DFT results

trigonal GeSb4Se7 (space group P-3m1) by r²SCAN+rVV10 (remark: doubtful: the gap is so narrow that the bands may be inverted) => electron band mass 0.14 m_e
tetragonal ordered Zr0.5Ti0.5O2 (space group I41md), at a pressure of 12 GPa by PBEsol+U => electron band mass 1.02 m_e
hexagonal W2MoSe6 (space group P-6m2) by SCAN => electron band mass 0.56 m_e
Li8AgAuBr6 (space group Immm) by DFT (r2SCAN) => electron band mass 0.21 m_e
Tl4CdHgSi2Te8 (space group P-42m) by DFT (r2SCAN) => electron band mass 0.19 m_e
rhombohedral In3ScO6 (space group R-3), sheared by +3.6% between the [11-20] and [0001] axes by DFT (r2SCAN) => electron band mass 0.27 m_e
tetragonal CdZnGeSe4 (space group I-4), under biaxial strain of -4.5% in the (001) plane, other dimensions fixed by TPSS => electron band mass 0.14 m_e
Na2AgTlF6 (space group R3), -1% biaxial strain in the (11-20) plane by DFT (LDA) => electron band mass 0.56 m_e
Sn2GeS6 (space group R-3), at 1 GPa by rev-vdW-DF2 => electron band mass 0.36 m_e
trigonal CdHfF6 (space group P3) by DFT (PBEsol) => electron band mass 0.71 m_e
monoclinic C2H6Mg (space group P21/c) by HSE06+D3(BJ) => electron band mass 0.47 m_e
1T-PtS2 by rVV10 => electron band mass 0.27 m_e